Computed values

## Ni3Ge2 [Cmcm]
r2SCAN meta-GGA results
volume: 12.2 Å³ per atom

## Cu2NiSiO4 [P2/m]
r²SCAN+U results
shear modulus: 74 GPa
Young's modulus: 197 GPa

## monoclinic ordered Ba0.5Sr1.5ScGaO5 [#4]
Boltzmann equation in the hybrid HSE06 results
share of the lattice thermal conductivity that is tunnelling between modes at 300 K by the Boltzmann equation in HSE06: 27.51 %
ratio of the best direction's lattice thermal conductivity to the worst's at 300 K by the Boltzmann equation in HSE06: 1.25
lattice thermal conductivity in its worst direction at 300 K by the Boltzmann equation in HSE06: 2.08 W/(m K)
mean width of the phonons, as a share of their frequency, in HSE06 at 300 K: 3.6 %
mean lattice thermal conductivity at 300 K by the Boltzmann equation in HSE06: 2.40 W/(m K)

## NiTiO4 [I41md]
r²SCAN+U results
net magnetic moment: 0.00 μB per atom

## alpha′-gallium(III) sulfide [#9]
HSE06 hybrid DFT results
calculated least direct gap: 2.95 eV
measured: band gap = 3.2 eV

## monoclinic CuAlGe2N4 [#7]
MPB, on r²SCAN+rVV10 with the gap of HSE06 results
shortest wavelength at which a waveguide's dispersion is anomalous: 670 nm

## β-iron tetraphosphide
Boltzmann equation in r²SCAN results
share of the lattice thermal conductivity that is tunnelling between modes at 300 K by the Boltzmann equation in r2SCAN: 0.63 %
ratio of the best direction's lattice thermal conductivity to the worst's at 300 K by the Boltzmann equation in r2SCAN: 1.36
lattice thermal conductivity in its worst direction at 300 K by the Boltzmann equation in r2SCAN: 42.60 W/(m K)
mean width of the phonons, as a share of their frequency, at 300 K by the Boltzmann equation in r2SCAN: 0.17 %
mean lattice thermal conductivity at 300 K by the Boltzmann equation in r2SCAN: 49.42 W/(m K)

## monoclinic Al32O47 [#3]
r2SCAN meta-GGA results
net magnetic moment: 0.00 μB per atom